Simulation summary

r²SCAN ΔSCF on r²SCAN+rVV10 geometries run on a-SiO2 (4.1 OH/nm²), surface O atom (bonded to Si, and to Mo of the adsorbate; 0.5 Å below the adsorbate-free surface's top heavy atom; one of 2 alike) beside the adsorbed product of the step O-H* + (O)2MoCl3* → (O)3MoCl2* + HCl (earlier: MoCl5 binds at O-H and loses Cl as HCl, then the grafted group loses Cl as HCl to another O-H), areal coverage of 0.69 per square nanometer (remark: its lab check passed, but had no case like this; one small patch, and a learned potential made the glass; the surface is metastable, as it has a lower form; the product may have lower forms) finished: O 1s binding energy (referenced to the vacuum level of the adsorbate-free surface, calibrated to one measured line) = 537.69 eV, O 1s chemical shift referenced to the substrate's own O 1s line = -0.52 eV, O 1s initial-state shift vs. the substrate line = 0.59 eV, final-state component of the O 1s CLS (referenced to the substrate line) = -1.11 eV
PBEsol ΔSCF on r²SCAN+rVV10 geometries run on chlorinated rutile TiO2(110), with 2.6 terminal Cl and 2.6 bridging Cl per nm², O atom (bonded to H and C, and to Ti of the surface; donating an H bond to Cl) of intact adsorbed EtOH, areal coverage of 0.87 per square nanometer (remark: its lab check passed, but had no case like this) finished: O 1s binding energy (referenced to the vacuum level of the adsorbate-free surface, calibrated to one measured line) = 539.04 eV, O 1s chemical shift referenced to the substrate's own O 1s line = 2.51 eV
PBEsol ΔSCF on r²SCAN+rVV10 geometries run on amine-functionalized monoclinic HfO2(001) bearing 3.8 bridging NH2 and 3.8 bridging OH groups per square nanometer, surface O atom (bonded to 2 Hf, and to Hf of the adsorbate; accepting an H bond from O; 0.3 Å below the adsorbate-free surface's top heavy atom) beside intact adsorbed Hf(NMe2)4, areal coverage of 0.95 per square nanometer (remark: its lab check passed, but had no case like this; the surface is metastable, as it has a lower form; at best metastable, as a reacted form is lower) finished: O 1s binding energy (referenced to the vacuum level of the adsorbate-free surface, calibrated to one measured line) = 534.87 eV, O 1s chemical shift referenced to the substrate's own O 1s line = 0.06 eV
r²SCAN ΔSCF on r²SCAN+rVV10 geometries run on hydroxylated wurtzite ZnO(0001) surface with 5.6 OH per nm² in bridge sites, surface O atom (bonded to H and 2 Zn; donating an H bond to O; 0.2 Å above the adsorbate-free surface's top heavy atom) beside reacted iPrOH (split into C3H7O (on Zn) and H (on O)), areal coverage of 0.92 per square nanometer (remark: the slab has an unscreened polarization field; the slab's own field lowers the top's lines by roughly 0.2 eV against the substrate's; other products may be lower) finished: O 1s binding energy (referenced to the vacuum level of the adsorbate-free surface, calibrated to one measured line) = 533.45 eV, O 1s chemical shift referenced to the substrate's own O 1s line = 0.17 eV, O 1s initial-state shift vs. the substrate line = -0.68 eV